Compound & Method & Remark & Volumetric mass density [g cm⁻³] \\
\hline
amorphous In$_{0.7}$Ge$_{0.24}$Zr$_{0.06}$O$_{1.65}$ & r²SCAN+rVV10 & a learned potential made the glass & 6.21 \\
amorphous Al45Si30Y25 oxynitride with 12% N & r²SCAN+rVV10 & a learned potential made the glass & 3.58 \\
amorphous As$_{30}$Ge$_{29}$Se$_{41}$ & r²SCAN+rVV10 & a learned potential made the glass & 4.59 \\
amorphous As19Se37S31Te13 & r²SCAN+rVV10 & a learned potential made the glass & 3.97 \\